Calculations on Ir2RhPt12 (I4/m) with r2SCAN yield a density of states within about 0.4 eV of the Fermi level of 1.423 states/eV per atom and an energy of mixing from RhPt4 and IrPt4 in the I4/m structure of -1.495 meV/atom.
With PBEsol, we obtain for a thin (100)-oriented layer of YCu₂Si₂ (yttrium copper silicide) (approximately 8 Å thick, with Au on the outermost Cu sites) a density of states within about 0.2 eV of the Fermi level of 0.465 states/eV per atom.
Calculations on the (010) surface of Mg2B (C2/m) (9.4 Å film) with HSE06 yield a work function of 3.8 eV.
With HISS, we obtain for tin dioxide(001) (Pnma) (11.3 Å thick film) (remark: doubtful: it includes the strain energy of another functional's geometry) a surface energy of 0.9 J/m2.
With HSE06, we obtain for a neutral sodium monovacancy (site 1 of 2) in Na₂TlBiI₆ (sodium thallium bismuth iodide) (R3) (30-site supercell, all Δμ = 0 relative to the elemental phases) (remark: doubtful: it includes the strain energy of another functional's geometry) a formation energy of 3.6 eV.
Calculations on ordered Mg₄Ag₃Al₀.₅Ga₀.₅ (I4/mmm) with HSE06 yield a density of states within about 0.4 eV of the Fermi level of 0.262 states/eV per atom.
Calculations on strontium orthovanadate (R3̄m) with HSE06 yield a formation energy of -3.0 eV/atom.
Calculations on a sheet of VPt2SSe5 (Cm) (2 layers) with HSE06+D3(BJ) (remark: doubtful: this k-mesh is coarse for a metal) yield an ionization potential of 5.8 eV.
With rVV10, we obtain for a substitutional phosphorus impurity at the arsenic site in Sb₄AsTe₇ (P3̄m1) (1 in every 4 substituted) a substitution energy of 0.6 eV.
Calculations on the (11-20) surface of Ag2PbMnCl6 (R-3) (13.3 Å film) with PBEsol+DMFT yield a calculated band gap of 3.5 eV.
Calculations on a substitutional vanadium impurity at the chromium site in intermetallic WMo₂Cr (P4/mmm) (1 in every 8 substituted) with r2SCAN+rVV10 yield a density of states within about 0.4 eV of the Fermi level of 0.585 states/eV per atom.
With PBEsol, we obtain for a thin (0001)-oriented layer of gadolinia (around 12 Å in thickness) an ionization potential of 5.9 eV.
Calculations on a two-dimensional crystal of chromium selenide bromide (Pmmn) (1 monolayer) with LDA yield a cleavage energy of 0.2 J/m2.
Calculations on neutral neon at an interstitial site in LiBaAlF₆ (lithium barium aluminum fluoride) (P312) (27-site supercell, all Δμ = 0 relative to the elemental phases) with PBEsol yield a formation energy of 0.6 eV.
With r2SCAN+D3(BJ)-ATM, we obtain for a neutral platinum monovacancy (site 5 of 5) in ordered PtSSe₀.₈Te₀.₂ (P3m1) (45-site supercell, all Δμ = 0 relative to the elemental phases) a formation energy of 3.7 eV.
Calculations on the (010) surface of KAuSe (potassium gold selenide) (Cmcm) (8.1 Å thick film) with HSEsol yield an electron affinity of 2.2 eV.
Calculations on the (010) surface of YScTe₃ (yttrium scandium telluride) (P2₁/m) (8.4 Å thick film) with HSE06 yield a surface energy of 0.5 J/m2.
Calculations on K₂CuP (potassium copper phosphide) (Cmcm) with WC yield a calculated widest gap near the Fermi level of 1.085 eV and a calculated gap between filled and empty levels of 1.085 eV.
With MACE-MPA-0 (machine-learned potential), we obtain for ordered Sn₀.₇₅Si₀.₂₅O₂ (P4̄m2) a highest zone-centre vibration of the computed cell of 995.0 cm⁻¹.
With r2SCAN+D3(BJ)-ATM, we obtain for a sheet of In2Ga4Te3S3 (Cm) (2 layers) (remark: doubtful) an ionization potential of 5.8 eV.
Calculations on barium zincate(010) (Pna2₁) (11.0 Å thick film) with HSE06 yield a calculated band gap of 3.4 eV.
With PET-OMat-S (machine-learned potential), we obtain for Nb6Mn5Ru (Immm) (remark: without LO-TO splitting) a highest zone-center phonon of 255 cm-1.
Calculations on a substitutional silver impurity at the vanadium site in tetragonal scheelite BVO (1 in every 4 substituted) with TPSSh (remark: doubtful) yield a net spin moment of the cell of 0.500 μB and a largest spin moment on one atom of 0.087 μB.
Calculations on intermetallic Nb₅Pd₄Au(110) (P4/mmm) (3.9 Å thick film) with HSE06 yield a work function of 4.1 eV.